{"formula": "MgHgS2", "sg": "R-3m, #166", "xc": "PBEsol", "formation energy [eV per atom]": -0.8}